DFT results

Formula, Space group, System, Functional, Remark, Result
tetragonal (P42/nmc) HfO2 doped with 18.8 at.% Sn (cation basis), -, "stress-free, one quasi-random Hf26Sn6O64 cell", r2SCAN+rVV10, "not checked against measurements; the tetragonal cell is distorted, and is tetragonal only on average", orientationally averaged ε∞ 4.65
isolated system of one neutral beryllium atom and one neutral thallium atom, -, "lowest electronic state found, relative to the separate atoms", scalar-relativistic Hartree-Fock, not checked against measurements, V(r = 0.15 Å) 9332.8 eV; V(r = 0.2 Å) 5185.4 eV; V(r = 0.25 Å) 3212.9 eV; V(r = 0.3 Å) 2127.7 eV; V(r = 0.35 Å) 1457.6 eV; V(r = 0.4 Å) 1025.3 eV
a free-standing (110) film of 4 cation layers cut from rutile (P42/mnm) TiO2, -, "2×1 cell, with 4 HF taken up on each face per 38 Å² cell", r2SCAN+rVV10, the same calculation in HSE06 missed its lab check; some molecules are loosely bound and turn easily; sensitive to the arrangement of H; the k-mesh can miss a band edge, IE from the bulk valence band edge (two-face mean) 8.24 eV
F-terminated amorphous Al2O3 (7.2 F nm⁻²), -, "reaction [C6H7N]* + MoO2Cl2 → [C6H7N]·MoO2Cl2 at a full inhibitor layer of aniline (bound by aniline → aniline*; 0.9 per nm²), 1.11 nm² cell, gas at 10 Pa", transition-state theory on ωB97M-V//r2SCAN+rVV10, not checked against measurements; one patch of a glass that a learned potential made; the slab has a lower form; with estimated vibrations, "log10 of the net rate per site in s⁻¹ at 250 °C, for this reaction in the absence of competing ones -9.1; log10 of the net rate per site in s⁻¹ at 400 °C, for this reaction in the absence of competing ones -6.0; log10 of the net rate per site in s⁻¹ at 550 °C, for this reaction in the absence of competing ones -4.2"
Ru(10-11) surface reaction Cp + O → cyclo[CCHCHCHCH] + OH (all species adsorbed), -, -, harmonic transition-state theory on rev-vdW-DF2, this method missed its lab check on barriers, "log10 of the forward rate coefficient in s⁻¹ per surface site at 200 °C, for unit coverages of the reactants -1.7; log10 of the forward rate coefficient in s⁻¹ per surface site at 300 °C, for unit coverages of the reactants 0.9; log10 of the forward rate coefficient in s⁻¹ per surface site at 400 °C, for unit coverages of the reactants 2.8; lg(k_rev/s⁻¹) at 300 °C, site-normalised, unit coverages 5.8"
a-HfO2 (6.7 OH/nm²), -, "reaction O-H* + Hf(MeCp)2Me(OMe) → O-Hf(MeCp)2(OMe)* + CH4 (Hf(MeCp)2Me(OMe) = methoxo(methyl)bis(methylcyclopentadienyl)hafnium) at a full inhibitor layer of butanethiol (bound by BuSH + OH* → C4H9S* + H2O; 3.3 per nm²), less one molecule per cell,, 1.19 nm² cell, gas at 10 Pa", transition-state theory on optB88-vdW//r2SCAN+rVV10, not checked against measurements; one patch of a glass that a learned potential made; with estimated vibrations, "log10 of the net rate per site in s⁻¹ at 150 °C, for this reaction in the absence of competing ones 1.6; log10 of the net rate per site in s⁻¹ at 250 °C, for this reaction in the absence of competing ones 0.3; log10 of the net rate per site in s⁻¹ at 350 °C, for this reaction in the absence of competing ones -0.6"
cubic Y2O3, Ia-3, "Zn on Y's site, on the 24d site with 6 O neighbours at a mean 2.28 Å", DD-RSH-CAM, a charge may not be stable; the host's gap may be too wide; this method missed its lab check, (0/−) CTL above the VBM 2.39 eV; (0/−) CTL below the CBM 4.69 eV
In2O3 in the amorphous state, -, "O atom (bonded to 3 In; 2.91 Å from the defect) at interstitial H (charge +1; as a hydroxyl; nearest metals In at 2.5 Å, In at 2.5 Å, In at 2.7 Å, In at 2.8 Å and In at 2.9 Å)", r2SCAN meta-GGA, such values missed their lab check; a learned potential made the glass, ¹⁷O quadrupolar coupling constant C_Q 3.72 MHz; asymmetry parameter of the nuclear quadrupole interaction 0.11